Computed values

Task: estimate the scalar-relativistic ωB97M-V result for a single gas-phase pair of neutral Ag atoms (lowest-energy state found, with respect to the isolated atoms) (remark: not checked against measurements).
Answer: interaction energy (2.4 Å apart) -1.550 eV

Q: What does scalar-relativistic CCSD(T) give for a single gas-phase pair of neutral Re atoms (lowest-energy state found, with respect to the isolated atoms) (remark: not checked against measurements; lacks spin-orbit coupling, which matters here; less sure, as one determinant describes the pair poorly)?
A: The interaction energy (1.2 Å apart) is 100.6 eV.

Task: estimate the scalar-relativistic PBE0 result for a two-atom system of uncharged Pd and Ir in free space (lowest-energy state found, with respect to the isolated atoms) (remark: not checked against measurements; lacks spin-orbit coupling, which matters here).
Answer: interaction energy (1.8 Å apart) 3.207 eV, interaction energy (2 Å apart) -0.600 eV and interaction energy (2.2 Å apart) -1.753 eV

Task: estimate the scalar-relativistic r2SCAN result for a two-atom system of uncharged Sb and Ta in free space (lowest-energy state found, with respect to the isolated atoms) (remark: not checked against measurements).
Answer: interaction energy (0.4 Å apart) 8181.2 eV, interaction energy (0.45 Å apart) 5636.8 eV, interaction energy (0.5 Å apart) 4005.8 eV, interaction energy (0.6 Å apart) 2177.7 eV, interaction energy (0.7 Å apart) 1245.1 eV and interaction energy (0.8 Å apart) 732.3 eV